Task: estimate the r2SCAN+rVV10 result for O at the coincidence interface of Cu(111) with two sheets of 2H-MoS2 (ground-state solute site, one solute per 1.04 nm² of interface, lattice-matched at 19:12 surface cells with a 6.6° twist, MoS₂ strained by -0.2% and -0.2%) (remark: an idealized interface, with no sites tried inside the MoS2).
Answer: minimum O-Cu distance from the solute 1.96 Å, O solute charge from Bader analysis -1.07 e and oxygen solute atomic volume from Voronoi analysis 11.6 Å^3